Computed values

MgTa2N4 in Cmcm, Al in an interstitial position (Al_i)
functional: a hydrogen-like model (on r2SCAN's band mass)
remark: a hydrogen-like estimate
defect's donor level, below the conduction-band bottom: 0.00 eV
defect's deepest level, from the nearer band edge: 0.01 eV

KAg2NbSe4 in Ama2
functional: a fit to the RPA's screening (on r2SCAN's bands)
inverse range of the screening: 1.19 Å⁻¹